the gas-phase reaction Nb(NtBu)(OiPr)3 → Nb(NtBu)(OH)(OiPr)2 + propene was studied in transition-state theory on r²SCAN-D4//PBE0-D3(BJ) (remark: not checked against measurements), where its log10 of the high-pressure rate constant in s⁻¹ (200 °C) equals -12.6, its log10 of the high-pressure rate constant in s⁻¹ (300 °C) equals -7.9 and its log10 of the high-pressure rate constant in s⁻¹ (400 °C) equals -4.6.
An O atom (bonded to 3 In and 1 Zn at 2.01 to 2.33 Å) in amorphous In-Ga-Zn-O (In:Ga:Zn = 4:1:1) (melt-quench model no. 3, without defects) was studied in LAK on r²SCAN geometries (remark: such values missed their lab check; a learned potential made the glass), where its quadrupole coupling C_Q of ¹⁷O equals 2.06 MHz.
Ta$_\text{Ga}$ in wurtzite GaN (charge +2, atom: N with 1 Ta at 1.95 Å and 3 Ga at 2.03 Å, 1.9 Å from the defect) was studied in r²SCAN ΔSCF (remark: such values missed their lab check), where its core-level N 1s binding-energy shift (relative to the perfect crystal) equals 1.31 eV, its initial-state part of the N 1s shift (relative to the perfect crystal) equals 1.38 eV and its final-state (screening) part of the N 1s shift (relative to the perfect crystal) equals -0.07 eV.
Within r²SCAN+rVV10, 6-atom Pt cluster on the Ru(0001) surface (lowest-energy 3D or upright configuration) is found to have a shortest Pt-Pt distance within the cluster of 2.58 Å, a shortest distance to a surface Ru atom of 2.50 Å, a net Bader charge on the cluster of -1.49 e, a net Hirshfeld spin moment on the cluster of 0.0 μB and an adhesion energy against the free cluster frozen in this shape (positive if bound) of 16.74 eV.
Within HSE06 on r²SCAN+rVV10 geometries, anatase TiO2 with 1 Hf for Ti in 16 formula units (stress-free, space group P-4m2) (remark: not checked against measurements) is found to have a calculated band gap of 3.70 eV.
A C atom (bonded to 4 Si at 1.88 to 1.89 Å; 6.8 Å into the 4H-SiC from the interface) in a stack of SiO$_{2}$ film on (11$\bar{2}$0)-oriented 4H-SiC was studied in hybrid DFT (HSE06) (remark: one small model of the interface), where its intrinsic-atomic-orbital (IAO) charge of C (ground state) equals -1.06 e.
The reaction Ga* + 3 F* → Ga vacancy + GaF3(g) at a top Ga atom (originally bonded to 5 F) on five-coordinate site of GaF$_{3}$(01$\bar{1}$2) (2.01 nm² slab cell) was studied in HSE06-D3(BJ)//r²SCAN+rVV10 (remark: not checked against measurements), where its desorption energy of the etch product equals 4.23 eV.
H$_\text{N}$ in wurtzite AlN (q = -1, S = 1/2, H relaxed into an interstitial-vacancy-like geometry, no electron-phonon scattering, orientational average) was studied in r²SCAN + T-matrix and Boltzmann transport (remark: this method missed its lab check on dopants that give free carriers; the defect's scattering is probably a little low; leaves out scattering by the defect's spin or reorientation; the change in the bonds probably reaches beyond the atoms calculated), where its threshold defect concentration (lowering the lattice thermal conductivity at 300 K by 10%) equals 2.1e+18 cm⁻³ and its threshold defect concentration (lowering the lattice thermal conductivity at 300 K by 50%) equals 3.3e+19 cm⁻³.
Within PBE0-D3(BJ)//ωB97X-D3(BJ), the reaction AgCl(NH$_{3}$)(g) + e⁻ → Ag(NH$_{3}$)⁺(g) + Cl⁻(g) + e⁻ (remark: not checked against measurements) is found to have a thermochemical threshold energy at 0 K of 6.51 eV.
Within scalar-relativistic ωB97M-V, an isolated pair of neutral Cu and Mo atoms (lowest electronic state found, relative to the separate atoms) (remark: not checked against measurements) is found to have an interaction energy (0.3 Å apart) of 7822.6 eV, an interaction energy (0.35 Å apart) of 5257.8 eV, an interaction energy (0.4 Å apart) of 3648.6 eV, an interaction energy (0.45 Å apart) of 2598.2 eV, an interaction energy (0.5 Å apart) of 1906.8 eV and an interaction energy (0.6 Å apart) of 1032.7 eV.
Within transition-state theory on optB88-vdW//r²SCAN+rVV10, the reaction N-H* + SiMe3(NMe2) → N-SiMe3* + HNMe2 (SiMe3(NMe2) = (dimethylamino)trimethylsilane) on (001)-oriented monoclinic HfO$_{2}$ with an aminated surface of 3.8 NH$_{2}$ bridges and 3.8 OH bridges per nm² (1.06 nm² supercell, gas pressure 10 Pa) (remark: not checked against measurements; the slab has a lower form) is found to have a Arrhenius activation energy of desorption of the gaseous product (250 °C) of 0.36 eV and a log10 of the rate constant of desorption of the gaseous product in s⁻¹ (250 °C) of 12.2.
gaseous RhMeF (name: fluoro(methyl)rhodium) was studied in ωB97X-D3(BJ), where its Rh-C distance equals 1.965 Å, its Rh-F distance equals 1.890 Å and its C-Rh-F angle equals 106 degrees.
Within DFT (r2SCAN), interstitial H in amorphous In-Ga-Sn-Zn oxide (In:Ga:Sn:Zn = 2:1:1:2) (q = -1, O–H group with O–Sn = 2.21 Å, O–In = 2.31, 2.41 Å, H···O = 2.2 Å to the next O) (remark: a learned potential made the glass; this method's wavenumbers just missed their lab check) is found to have a harmonic O-H stretch wavenumber of 3504 cm-1, a O-H bond length of 0.979 Å and a Bader charge of H of 0.59 e.
the carbon–hafnium neutral-atom pair in isolation (lowest-energy state found, with respect to the isolated atoms) was studied in scalar-relativistic ωB97M-V (remark: not checked against measurements; lacks spin-orbit coupling, which matters here), where its interaction energy (1.4 Å apart) equals 0.798 eV, its interaction energy (1.5 Å apart) equals -1.725 eV and its interaction energy (1.6 Å apart) equals -3.171 eV.
Bis(tert-butylimido)bis(dimethylamido)molybdenum adsorbed on a full inhibitor layer of acetylacetone (enol) (bound by Hacac → C5H7O2* + ½ H2; 3.4 per nm²) on pristine TiN(100) (1.78 nm² supercell, gas pressure 10 Pa) was studied in transition-state theory on rev-vdW-DF2//r²SCAN+rVV10 (remark: not checked against measurements; its electronic state is in doubt; with estimated vibrations), where its log10 of the equilibrium fractional coverage by the intact molecule, ignoring reactions (250 °C) equals -10.1.
loss of SH⁺ from gaseous SiCl$_{2}$(SH)⁺ to leave neutral SiCl$_{2}$ was studied in ωB97M-V//ωB97X-D3(BJ) (remark: not checked against measurements), where its dissociation energy at 0 K equals 4.97 eV.
Within ωB97X-D3(BJ), gaseous PH3⁺ (doublet, cation of: phosphine) is found to have a zero-point energy of 0.652 eV.
the reaction Al(CH3CH(CH2)CH3)F* → AlF* + CH3CH(CH2)CH3* on Al/Co-terminated CoAl(110) was studied in harmonic transition-state theory on r²SCAN+rVV10//rev-vdW-DF2 (remark: the same calculation in rev-vdW-DF2 missed its lab check on barriers; the slab's lower magnetic state isn't used), where its log10 of the forward rate constant in s⁻¹ (200 °C) equals 11.1, its log10 of the forward rate constant in s⁻¹ (300 °C) equals 11.2, its log10 of the forward rate constant in s⁻¹ (400 °C) equals 11.3 and its log10 of the backward rate constant in s⁻¹ (300 °C, per site at unit coverages) equals 6.4.
Within r²SCAN with HSE06 band edges, As$_\text{O}$ in MgO (space group Fm$\bar{3}$m) (remark: an unsure finite-size correction; a charge may not be stable; the host's gap may be too narrow; this method missed its lab check) is found to have a transition level above valence band (+3/+2) of 1.69 eV and a transition level below conduction band (+3/+2) of 4.85 eV.
HfO$_{2}$ (polar orthorhombic, No. 29) doped with Y and Ta on 6.25% and 6.25% of the cation sites respectively ((001)-oriented film, ε = +2% (biaxial), one Hf$_{28}$Y$_{2}$Ta$_{2}$O$_{64}$ special quasirandom structure, monodomain, x1 along the long cell axis, x3 along P referenced to fluorite) was studied in DFT (r2SCAN) (remark: not checked against measurements), where its elastic constant C11 equals 179 GPa, its elastic constant C22 equals 364 GPa, its elastic constant C33 equals 357 GPa, its elastic constant C23 equals 103 GPa, its elastic constant C13 equals 43 GPa and its elastic constant C12 equals 45 GPa.
Within collision-limit rate theory on PBE0-D3(BJ)//ωB97X-D3(BJ), the gas-phase ligand exchange CoCp2 + AlCl3 → CoCpCl + AlCpCl2 (remark: not checked against measurements; no saddle was found, and the real rate may be far lower; needs a change of spin, so may be far slower) is found to have a log10 of an upper bound on the rate constant in cm³ molecule⁻¹ s⁻¹ (100 °C, quartet path, high-pressure limit) of -12.9, a log10 of an upper bound on the rate constant in cm³ molecule⁻¹ s⁻¹ (200 °C, quartet path, high-pressure limit) of -11.7, a log10 of an upper bound on the rate constant in cm³ molecule⁻¹ s⁻¹ (300 °C, quartet path, high-pressure limit) of -11.0 and a log10 of an upper bound on the rate constant in cm³ molecule⁻¹ s⁻¹ (400 °C, quartet path, high-pressure limit) of -10.5.
Within rev-vdW-DF2, In in place of one Si atom in the top plane of the Ni/Si-terminated NiSi(111) surface (axes b < a < c) is found to have a height of In above the clean surface's top atoms of 0.61 Å, a displacement of In from the lattice site of 0.67 Å, a distance from In to the nearest Ni of 2.68 Å, a distance from In to the nearest Si of 2.93 Å, a Bader charge of In of 0.38 e and a largest displacement of a host atom of 0.10 Å.
the boron–iodine neutral-atom pair in isolation (lowest-energy state found, zero impact parameter, as a function of c.m. collision energy) was studied in scalar-relativistic CCSD(T) (remark: not checked against measurements), where its distance of closest approach (at 1000 eV) equals 0.4108 Å and its distance of closest approach (at 3000 eV) equals 0.2578 Å.
Within DFT (r2SCAN), an O atom (bonded to 2 Ga and 1 Zn at 1.84 to 1.94 Å) in amorphous InGaZnO4 (cooled at 270 K/ps) (defect-free, quenched sample 6) (remark: such values missed their lab check; a learned potential made the glass) is found to have a quadrupole coupling C_Q of ¹⁷O of 5.52 MHz and a field-gradient asymmetry η of 0.33.